DFT results

With r2SCAN, we obtain for InHfMg (P63/mmc, #194) an absorption cross section per unit volume of a small sphere in water from 400 to 700 nm of 14 μm²/μm³ and an absorption cross section per unit volume of a small sphere in water from 700 to 1350 nm of 5.3 μm²/μm³. Calculations on VRh2 (Pnma) with r2SCAN yield an absorption cross section per unit volume of a small sphere in water from 400 to 700 nm of 6.4 μm²/μm³ and an absorption cross section per unit volume of a small sphere in water from 700 to 1350 nm of 2.5 μm²/μm³. With r2SCAN, we obtain for CoTiZr (P21/m, #11) an absorption cross section per unit volume of a small sphere in water from 400 to 700 nm of 12 μm²/μm³ and an absorption cross section per unit volume of a small sphere in water from 700 to 1350 nm of 4.6 μm²/μm³. With r2SCAN, we obtain for NaTl2Rh3O8 (R3m) an absorption cross section per unit volume of a small sphere in water from 400 to 700 nm of 9.0 μm²/μm³ and an absorption cross section per unit volume of a small sphere in water from 700 to 1350 nm of 11 μm²/μm³. With r2SCAN+rVV10, we obtain for La5BaSe6 (C2/m, #12) an absorption cross section per unit volume of a small sphere in water from 400 to 700 nm of 24 μm²/μm³ and an absorption cross section per unit volume of a small sphere in water from 700 to 1350 nm of 28 μm²/μm³. Calculations on Hf4SiC2S (P-6m2) with r2SCAN yield an absorption cross section per unit volume of a small sphere in water from 400 to 700 nm of 17 μm²/μm³ and an absorption cross section per unit volume of a small sphere in water from 700 to 1350 nm of 5.2 μm²/μm³. With r2SCAN, we obtain for NiLa2As2 (P63/mmc, #194) an absorption cross section per unit volume of a small sphere in water from 400 to 700 nm of 14 μm²/μm³ and an absorption cross section per unit volume of a small sphere in water from 700 to 1350 nm of 4.2 μm²/μm³. Calculations on Rh3Fe2Sr (P6/mmm, #191) with r2SCAN yield an absorption cross section per unit volume of a small sphere in water from 400 to 700 nm of 13 μm²/μm³ and an absorption cross section per unit volume of a small sphere in water from 700 to 1350 nm of 3.7 μm²/μm³. Calculations on Sc2ZrNbN4 (P2/m) with r2SCAN yield an absorption cross section per unit volume of a small sphere in water from 400 to 700 nm of 42 μm²/μm³ and an absorption cross section per unit volume of a small sphere in water from 700 to 1350 nm of 4.5 μm²/μm³. Calculations on SnPt2Ba (Pnma, #62) with r2SCAN yield an absorption cross section per unit volume of a small sphere in water from 400 to 700 nm of 20 μm²/μm³ and an absorption cross section per unit volume of a small sphere in water from 700 to 1350 nm of 6.2 μm²/μm³. Calculations on Cr3W (P4/mmm, #123) with r2SCAN yield an absorption cross section per unit volume of a small sphere in water from 400 to 700 nm of 7.0 μm²/μm³ and an absorption cross section per unit volume of a small sphere in water from 700 to 1350 nm of 2.2 μm²/μm³. Calculations on GaPtFe2 (P4/mmm, #123) with r2SCAN yield an absorption cross section per unit volume of a small sphere in water from 400 to 700 nm of 17 μm²/μm³ and an absorption cross section per unit volume of a small sphere in water from 700 to 1350 nm of 4.5 μm²/μm³.